a learned potential, quasi-harmonic to first order, on a structure that the potential relaxed and DFT didn't gives CaAl4As4 in P-3m1 an orientationally averaged coefficient of linear thermal expansion α at 300 K from a machine-learned interatomic potential of 6.8 ppm/K, an average linear CTE (300–1000 K, MLIP) of 7.6 ppm/K, a Grüneisen parameter γ at 300 K (MLIP) of 0.88, a thermal pressure coefficient at 300 K from a machine-learning potential of 1.42 MPa/K, a lattice thermal expansion coefficient (1/a)(da/dT) at 300 K with an ML potential of 6.7 ppm/K and a coefficient of thermal expansion in the b direction at 300 K calculated with a machine learning interatomic potential of 6.7 ppm/K. a learned potential, quasi-harmonic to first order, on a structure that the potential relaxed and DFT didn't predicts that MgNi2Pb in Fm-3m has an orientationally averaged coefficient of linear thermal expansion α at 300 K from a machine-learned interatomic potential of 24.1 ppm/K, a Grüneisen parameter γ at 300 K (MLIP) of 2.92, a thermal pressure coefficient at 300 K from a machine-learning potential of 7.63 MPa/K, a lattice thermal expansion coefficient (1/a)(da/dT) at 300 K with an ML potential of 24.1 ppm/K, a coefficient of thermal expansion in the b direction at 300 K calculated with a machine learning interatomic potential of 24.1 ppm/K and an axial thermal expansivity (1/c)(dc/dT) at 300 K from an ML potential of 24.1 ppm/K. a learned potential, quasi-harmonic to first order, on a structure that the potential relaxed and DFT didn't predicts that Cu2Hg in Fd-3m has an orientationally averaged coefficient of linear thermal expansion α at 300 K from a machine-learned interatomic potential of 22.5 ppm/K, a Grüneisen parameter γ at 300 K (MLIP) of 2.70, a thermal pressure coefficient at 300 K from a machine-learning potential of 7.42 MPa/K, a lattice thermal expansion coefficient (1/a)(da/dT) at 300 K with an ML potential of 22.5 ppm/K, a coefficient of thermal expansion in the b direction at 300 K calculated with a machine learning interatomic potential of 22.5 ppm/K and an axial thermal expansivity (1/c)(dc/dT) at 300 K from an ML potential of 22.5 ppm/K. a learned potential, quasi-harmonic to first order, on a structure that the potential relaxed and DFT didn't gives Sc2GaS4 in C2/m an orientationally averaged coefficient of linear thermal expansion α at 300 K from a machine-learned interatomic potential of 8.8 ppm/K, an average linear CTE (300–1000 K, MLIP) of 9.6 ppm/K, a Grüneisen parameter γ at 300 K (MLIP) of 0.64 and a thermal pressure coefficient at 300 K from a machine-learning potential of 1.08 MPa/K. a learned potential, quasi-harmonic to first order, on a structure that the potential relaxed and DFT didn't gives NiBi in P63/mmc an orientationally averaged coefficient of linear thermal expansion α at 300 K from a machine-learned interatomic potential of 14.9 ppm/K, an average linear CTE (300–1000 K, MLIP) of 15.2 ppm/K, a Grüneisen parameter γ at 300 K (MLIP) of 2.03, a thermal pressure coefficient at 300 K from a machine-learning potential of 4.27 MPa/K, a lattice thermal expansion coefficient (1/a)(da/dT) at 300 K with an ML potential of 14.4 ppm/K and a coefficient of thermal expansion in the b direction at 300 K calculated with a machine learning interatomic potential of 14.4 ppm/K. a learned potential, quasi-harmonic to first order, on a structure that the potential relaxed and DFT didn't gives Na6Fe2ClO8F in Fm-3m an orientationally averaged coefficient of linear thermal expansion α at 300 K from a machine-learned interatomic potential of 20.5 ppm/K, a Grüneisen parameter γ at 300 K (MLIP) of 1.10, a thermal pressure coefficient at 300 K from a machine-learning potential of 2.43 MPa/K, a lattice thermal expansion coefficient (1/a)(da/dT) at 300 K with an ML potential of 20.5 ppm/K, a coefficient of thermal expansion in the b direction at 300 K calculated with a machine learning interatomic potential of 20.5 ppm/K and an axial thermal expansivity (1/c)(dc/dT) at 300 K from an ML potential of 20.5 ppm/K. a learned potential, quasi-harmonic to first order, on a structure that the potential relaxed and DFT didn't predicts that TiTa4Al3 in I4/mcm has an orientationally averaged coefficient of linear thermal expansion α at 300 K from a machine-learned interatomic potential of 7.1 ppm/K, an average linear CTE (300–1000 K, MLIP) of 7.5 ppm/K, a Grüneisen parameter γ at 300 K (MLIP) of 1.59, a thermal pressure coefficient at 300 K from a machine-learning potential of 3.55 MPa/K, a lattice thermal expansion coefficient (1/a)(da/dT) at 300 K with an ML potential of 5.8 ppm/K and a coefficient of thermal expansion in the b direction at 300 K calculated with a machine learning interatomic potential of 5.8 ppm/K. a learned potential, quasi-harmonic to first order, on a structure that the potential relaxed and DFT didn't gives Cs2CaCdF6 in Fm-3m an orientationally averaged coefficient of linear thermal expansion α at 300 K from a machine-learned interatomic potential of 14.4 ppm/K, an average linear CTE (300–1000 K, MLIP) of 15.6 ppm/K, a Grüneisen parameter γ at 300 K (MLIP) of 1.24, a thermal pressure coefficient at 300 K from a machine-learning potential of 2.62 MPa/K, a lattice thermal expansion coefficient (1/a)(da/dT) at 300 K with an ML potential of 14.4 ppm/K and a coefficient of thermal expansion in the b direction at 300 K calculated with a machine learning interatomic potential of 14.4 ppm/K. a learned potential, quasi-harmonic to first order, on a structure that the potential relaxed and DFT didn't predicts that Ti3Co2Zn in Fd-3m has an orientationally averaged coefficient of linear thermal expansion α at 300 K from a machine-learned interatomic potential of 10.2 ppm/K, an average linear CTE (300–1000 K, MLIP) of 10.9 ppm/K, a Grüneisen parameter γ at 300 K (MLIP) of 1.67, a thermal pressure coefficient at 300 K from a machine-learning potential of 4.52 MPa/K, a lattice thermal expansion coefficient (1/a)(da/dT) at 300 K with an ML potential of 10.2 ppm/K and a coefficient of thermal expansion in the b direction at 300 K calculated with a machine learning interatomic potential of 10.2 ppm/K. a learned potential, quasi-harmonic to first order, on a structure that the potential relaxed and DFT didn't predicts that ScGa3S6 in P-31c has an orientationally averaged coefficient of linear thermal expansion α at 300 K from a machine-learned interatomic potential of 10.5 ppm/K, an average linear CTE (300–1000 K, MLIP) of 11.3 ppm/K, a Grüneisen parameter γ at 300 K (MLIP) of 0.36, a thermal pressure coefficient at 300 K from a machine-learning potential of 0.47 MPa/K, a lattice thermal expansion coefficient (1/a)(da/dT) at 300 K with an ML potential of 14.2 ppm/K and a coefficient of thermal expansion in the b direction at 300 K calculated with a machine learning interatomic potential of 14.2 ppm/K. a learned potential, quasi-harmonic to first order, on a structure that the potential relaxed and DFT didn't gives TaIrSi in Pnma an orientationally averaged coefficient of linear thermal expansion α at 300 K from a machine-learned interatomic potential of 6.0 ppm/K, an average linear CTE (300–1000 K, MLIP) of 6.5 ppm/K, a Grüneisen parameter γ at 300 K (MLIP) of 1.92, a thermal pressure coefficient at 300 K from a machine-learning potential of 4.84 MPa/K, a lattice thermal expansion coefficient (1/a)(da/dT) at 300 K with an ML potential of 3.5 ppm/K and a coefficient of thermal expansion in the b direction at 300 K calculated with a machine learning interatomic potential of 8.1 ppm/K. a learned potential, quasi-harmonic to first order, on a structure that the potential relaxed and DFT didn't gives HfTaCo in Fmmm an orientationally averaged coefficient of linear thermal expansion α at 300 K from a machine-learned interatomic potential of 8.1 ppm/K, a Grüneisen parameter γ at 300 K (MLIP) of 1.71, a thermal pressure coefficient at 300 K from a machine-learning potential of 4.12 MPa/K, a lattice thermal expansion coefficient (1/a)(da/dT) at 300 K with an ML potential of 1.8 ppm/K, a coefficient of thermal expansion in the b direction at 300 K calculated with a machine learning interatomic potential of 25.8 ppm/K and an axial thermal expansivity (1/c)(dc/dT) at 300 K from an ML potential of -3.3 ppm/K. a learned potential, quasi-harmonic to first order, on a structure that the potential relaxed and DFT didn't predicts that La3Cu3As4 in I-43d has an orientationally averaged coefficient of linear thermal expansion α at 300 K from a machine-learned interatomic potential of 12.9 ppm/K, an average linear CTE (300–1000 K, MLIP) of 13.2 ppm/K, a Grüneisen parameter γ at 300 K (MLIP) of 1.78, a thermal pressure coefficient at 300 K from a machine-learning potential of 3.42 MPa/K, a lattice thermal expansion coefficient (1/a)(da/dT) at 300 K with an ML potential of 12.9 ppm/K and a coefficient of thermal expansion in the b direction at 300 K calculated with a machine learning interatomic potential of 12.9 ppm/K. a learned potential, quasi-harmonic to first order, on a structure that the potential relaxed and DFT didn't predicts that LuMnCo2 in Fm-3m has an orientationally averaged coefficient of linear thermal expansion α at 300 K from a machine-learned interatomic potential of 15.4 ppm/K, an average linear CTE (300–1000 K, MLIP) of 15.9 ppm/K, a Grüneisen parameter γ at 300 K (MLIP) of 1.81, a thermal pressure coefficient at 300 K from a machine-learning potential of 4.90 MPa/K, a lattice thermal expansion coefficient (1/a)(da/dT) at 300 K with an ML potential of 15.4 ppm/K and a coefficient of thermal expansion in the b direction at 300 K calculated with a machine learning interatomic potential of 15.4 ppm/K. a learned potential, quasi-harmonic to first order, on a structure that the potential relaxed and DFT didn't gives Li5Zn2Ni3In5O15 in Imm2 an orientationally averaged coefficient of linear thermal expansion α at 300 K from a machine-learned interatomic potential of 11.4 ppm/K, an average linear CTE (300–1000 K, MLIP) of 13.1 ppm/K, a Grüneisen parameter γ at 300 K (MLIP) of 1.47, a thermal pressure coefficient at 300 K from a machine-learning potential of 4.84 MPa/K, a lattice thermal expansion coefficient (1/a)(da/dT) at 300 K with an ML potential of 12.3 ppm/K and a coefficient of thermal expansion in the b direction at 300 K calculated with a machine learning interatomic potential of 10.7 ppm/K. a learned potential, quasi-harmonic to first order, on a structure that the potential relaxed and DFT didn't predicts that ReIrSi4 in Cmce has an orientationally averaged coefficient of linear thermal expansion α at 300 K from a machine-learned interatomic potential of 7.4 ppm/K, an average linear CTE (300–1000 K, MLIP) of 8.2 ppm/K, a Grüneisen parameter γ at 300 K (MLIP) of 1.69, a thermal pressure coefficient at 300 K from a machine-learning potential of 4.19 MPa/K, a lattice thermal expansion coefficient (1/a)(da/dT) at 300 K with an ML potential of 8.3 ppm/K and a coefficient of thermal expansion in the b direction at 300 K calculated with a machine learning interatomic potential of 6.9 ppm/K.